Calculated properties

## CdZnSe2 in P-4m2, neutral Cd-on-Zn antisite, under +3% of biaxial strain in the (001) plane, 32-atom cell, from the pure elements
WC results
remark: doubtful: it includes the strain energy of another functional's geometry
formation energy: 0.0 eV

## Al₂Au in I4/mcm, tetragonal, neutral Al vacancy, Au-rich case, periodic cell with 24 atoms
r²SCAN results
remark: doubtful: it includes the strain energy of another functional's geometry
formation energy: 0.5 eV

## ordered Hf₀.₂₅Ti₀.₇₅Si in Pm, monoclinic, neutral native Si interstitial, relative to the pure elements, supercell of 32 atoms
revTPSS results
remark: doubtful: it includes the strain energy of another functional's geometry
formation energy: 3.6 eV

## NaGa₄ in I4/mmm, tetragonal, neutral Na vacancy, Ga-rich case, periodic cell with 25 atoms
LDA results
remark: doubtful: it includes the strain energy of another functional's geometry
formation energy: 0.7 eV

## ordered Si₂.₅Ge₀.₅N₄ in Pm, monoclinic, neutral N vacancy (site 6 of 8), relative to the pure elements, supercell of 28 atoms
r²SCAN results
remark: doubtful: it includes the strain energy of another functional's geometry
formation energy: 6.0 eV

## B20 manganese monosilicide, neutral Si vacancy, Mn-rich case, periodic cell with 32 atoms
PET-OMat-S (machine-learned potential) results
formation energy: 1.7 eV

## 2H-elemental silver, neutral Ag vacancy, relative to the pure elements, supercell of 36 atoms
GFN1-xTB (tight binding) results
formation energy: 0.5 eV
experiment: Ag (Fm-3m): vacancy formation energy 25 kcal/mol, or 1.08 eV (average of experimental values)

## C₄Si in R-3m, rhombohedral, neutral Si vacancy, C-rich case, periodic cell with 70 atoms
r²SCAN+rVV10 results
formation energy: 6.1 eV